Computed values

Task: estimate the transition-state theory on r²SCAN+rVV10 result for the reaction N-H* + SiH4 → N-SiH3* + H2 on amorphous Si2N2O surface terminated with 1.7 NH2, 3.4 OH and 3.4 NH groups per nm² (1.18 nm² supercell, gas pressure 10 Pa) (remark: this method missed its lab check on sticking probabilities; its edge-sharing tetrahedra may be unusually reactive; one patch of a glass that a learned potential made; the slab has a lower form; with estimated vibrations).
Answer: log10(ν / s⁻¹) of the reaction out of the adsorbed state at 250 °C 10.7 and log10 of the first-order rate constant for reaction of the adsorbed species, in s⁻¹, at 250 °C -3.1

Q: What does scalar-relativistic r²SCAN give for a free pair of neutral zirconium and antimony atoms (lowest-energy electronic solution found)?
A: The E_HOMO at R = 0.8 Å is -4.24 eV, the E_HOMO at R = 0.9 Å is -4.27 eV, the E_HOMO at R = 1 Å is -4.07 eV, the E_HOMO at R = 1.1 Å is -3.61 eV, the E_HOMO at R = 1.2 Å is -3.69 eV and the E_HOMO at R = 1.3 Å is -4.07 eV.